Sn<sub>3</sub>Co<sub>2</sub> (space group P6<sub>3</sub>/mmc) | r²SCAN | formation energy: 0.1 eV/atom
GaHgLa (space group P6<sub>3</sub>/mmc) | GGA-PBEsol | formation energy: -0.6 eV/atom